{"formula": "BiInSe2Te", "sg": "R3m", "xc": "PBE+D3(BJ)", "remark": "doubtful", "conduction-band effective mass [mₑ]": 0.19}
{"formula": "Hf3SnO8", "sg": "Pmm2", "case": "+2% uniaxial strain along [100], other dimensions held", "xc": "PBEsol", "conduction-band effective mass [mₑ]": 0.42}
{"formula": "γ-GaSe", "sg": "R3m", "case": "-1% biaxial strain in the (0001) plane", "xc": "optB88-vdW", "conduction-band effective mass [mₑ]": 0.10, "experimental value": "unstrained GaSe (phase not stated): electron mass = 0.17 m_e (in the basal plane, direct-gap conduction band minimum)"}
{"formula": "La2Y2N3F3", "sg": "Pm", "case": "+0.8% uniaxial strain along [001]", "xc": "PBE", "conduction-band effective mass [mₑ]": 0.59}
{"formula": "Zn3Hg3S3TeSe2", "sg": "P31m", "xc": "PBEsol", "remark": "doubtful: the gap is so narrow that the bands may be inverted", "conduction-band effective mass [mₑ]": 0.03}
{"formula": "MgZnZr4O10", "sg": "Amm2", "xc": "PBEsol", "conduction-band effective mass [mₑ]": 1.75}
{"formula": "CsGeBr3", "sg": "Pm-3m", "case": "on the lattice of CsSnBr3", "xc": "LDA", "conduction-band effective mass [mₑ]": 0.15}
{"formula": "GaAlP2", "sg": "P3m1", "case": "+2.4% biaxial strain in the (11-20) plane", "xc": "LDA", "remark": "doubtful", "conduction-band effective mass [mₑ]": 0.28}